Simulation summary

Q: What does r²SCAN give for La_Hf in a stack of (010)-oriented m-HfO2 between (001)-oriented TiN electrodes with an O excess of 7.5 nm⁻² (in m-HfO2, 3.0 Å from the outermost atomic plane of the electrode at interface 1, coordinated by 7 O, 9.4×10¹³ cm⁻²) (remark: one site in one model; includes another atom's leaving its site; includes a wider rearrangement of the stack; only its sign was checked against measurements)?
A: The electron barrier shift (positive for an increase in effective work function) is 0.26 eV.